formula; system; theory; remark; result
fluorine interstitial (F_i) in a-In-Ga-Zn-O with In:Ga:Zn = 3:2:1; per-site values, averaged; r2SCAN meta-GGA; "a learned potential made the glass; not checked against measurements; a lower hop is often missed; one hop doesn't show how mobile it is"; lowest single-hop barrier (charge -1, F moves to another place) 0.94 eV
F at an interstitial site in a-InGaZnO4; per-site values, averaged; DD-PBE0; "a learned potential made the glass; not checked against measurements; a lower hop is often missed; one hop doesn't show how mobile it is"; lowest single-hop barrier (charge -1, F moves to another place) 1.09 eV
interstitial H in amorphous In-Y oxide (In:Y = 5:1); mean over 3 sites with 2 In around the hydroxyl's O; HSE06 hybrid DFT; "a learned potential made the glass; not checked against measurements"; lowest single-hop barrier (charge +1, the proton moves to another O) 0.80 eV